DFT results

Lu2IrPd [I4/mmm]
functional: phonons alone in r2SCAN, at 300 K
electron MFP at 300 K from r²SCAN: 21.6 nm

Rb4Au7Sn2 [R-3m]
functional: phonons alone in r2SCAN, at 300 K
electron MFP at 300 K from r²SCAN: 5.5 nm

YRhSi3 [I4mm]
functional: phonons alone in r2SCAN, at 300 K
electron MFP at 300 K from r²SCAN: 7.1 nm

ScRh2In [P4/mmm]
functional: phonons alone in r2SCAN, at 300 K
electron MFP at 300 K from r²SCAN: 15.7 nm

BaIn4 [I4/mmm]
functional: phonons alone in r2SCAN, at 300 K
electron MFP at 300 K from r²SCAN: 11.6 nm

B2 TiOs [Pm-3m]
functional: phonons alone in r2SCAN, at 300 K
electron MFP at 300 K from r²SCAN: 61.3 nm

L10 TiGa
functional: phonons alone in r2SCAN, at 300 K
electron MFP at 300 K from r²SCAN: 7.3 nm

LuTe (lutetium monotelluride) [P63/mmc]
functional: phonons alone in r2SCAN, at 300 K
electron MFP at 300 K from r²SCAN: 4.1 nm

MgNiAs [F-43m]
functional: phonons alone in r2SCAN, at 300 K
electron MFP at 300 K from r²SCAN: 6.4 nm

ZrAsTe [P4/nmm]
functional: phonons alone in r2SCAN, at 300 K
electron MFP at 300 K from r²SCAN: 11.3 nm

SrPdH2 [P4/mbm]
functional: phonons alone in r2SCAN, at 300 K
electron MFP at 300 K from r²SCAN: 18.2 nm

KPtP [P213]
functional: phonons alone in r2SCAN, at 300 K
electron MFP at 300 K from r²SCAN: 10.7 nm